{"compound": "tetragonal InIrY2(110) surface", "space_group": "P4/mmm", "system": "12.1 Å film", "method": "HSE06", "calculated band gap [eV]": 0.00}
{"compound": "orthorhombic H4PtSr(001) surface", "space_group": "Immm", "system": "14.0 Å film", "method": "vdW-DF3-opt1", "calculated band gap [eV]": 1.71}
{"compound": "chromium monogermanide (CrGe)", "system": "thin film exposing the (10-10) face, about 12 Å thick, with Ga for the outermost Ge", "method": "r2SCAN", "calculated band gap [eV]": 0.00}
{"compound": "tetragonal Ca2S3SeSn2", "space_group": "I4/mmm", "method": "HSE06", "calculated band gap [eV]": 0.00}
{"compound": "monoclinic MoTa2(100) surface", "space_group": "C2/m", "system": "16.0 Å film", "method": "N12", "calculated band gap [eV]": 0.00}
{"compound": "monoclinic BGa2InP4", "space_group": "Pm", "method": "r2SCANh", "calculated band gap [eV]": 1.48}
{"compound": "InGa3Se4Te4", "space_group": "P1", "method": "r2SCAN", "calculated band gap [eV]": 0.94}
{"compound": "trigonal O8SiSn3", "space_group": "P3m1", "method": "HSE12s", "calculated band gap [eV]": 4.29}
{"compound": "monoclinic Bi2Sb4Se4Te5", "space_group": "Cm", "method": "PBEsol+D3(BJ)", "calculated band gap [eV]": 0.15}
{"compound": "LaYIrGa", "system": "(010) film, about 10 Å thick (on the ordered crystal's own axes)", "method": "HSE06", "calculated band gap [eV]": 0.00}
{"compound": "LaYAgZn", "space_group": "F-43m", "system": "(110) surface, 15.5 Å film", "method": "HSEsol", "calculated band gap [eV]": 0.00}
{"compound": "trigonal BeMgTe4Zn2(11-20) surface", "space_group": "P3m1", "system": "8.5 Å film", "method": "HISS", "calculated band gap [eV]": 3.50}
{"compound": "Pd7SnP2", "space_group": "Fmmm", "system": "(110) surface, 5.9 Å film", "method": "BEEF-vdW", "calculated band gap [eV]": 0.00}
{"compound": "tetragonal La3MgY2(101) surface", "space_group": "P4/mmm", "system": "10.6 Å film", "method": "LDA", "calculated band gap [eV]": 0.00}
{"compound": "monoclinic Cr2Nb5V", "space_group": "C2", "method": "HSE06", "calculated band gap [eV]": 0.00}
{"compound": "rhombohedral H4Hf4I4Se3Te", "space_group": "R3m", "method": "vdW-DF", "calculated band gap [eV]": 1.81}
{"compound": "AgZnVO4", "space_group": "I-4", "system": "(100) surface, 7.6 Å film", "method": "HSE06", "calculated band gap [eV]": 3.83}
{"compound": "orthorhombic Ag3BrI2", "space_group": "Imm2", "method": "LDA", "calculated band gap [eV]": 0.96}
{"compound": "orthorhombic In2PSb(100) surface", "space_group": "Ima2", "system": "10.9 Å film", "method": "HSE06", "calculated band gap [eV]": 1.16}
{"compound": "orthorhombic La3Sb4Y", "space_group": "Cmmm", "method": "PBEsol", "calculated band gap [eV]": 0.00}
{"compound": "tetragonal BiNbZr2(110) surface", "space_group": "P4/mmm", "system": "15.5 Å film", "method": "HSE03", "calculated band gap [eV]": 0.00}
{"compound": "orthorhombic O8SnTi3", "space_group": "Immm", "method": "evGW0@PBEsol", "calculated band gap [eV]": 3.79}
{"compound": "Ta3In", "space_group": "P4/mmm", "system": "(110) surface, 12.1 Å film", "method": "BLYP", "calculated band gap [eV]": 0.00}
{"compound": "monoclinic BaCrCuS2Te", "space_group": "P21/m", "method": "HSE06", "calculated band gap [eV]": 1.11}